compound	symmetry	functional	G-modulus [GPa]	Young's modulus E [GPa]	transverse contraction ratio	calculated density [g/cm³]	bulk modulus of elasticity [GPa]	universal anisotropy index A^U
IrBi₃O₇	Cmcm, no. 63	r2SCAN meta-GGA	66.1	173	0.31	10	150	0.07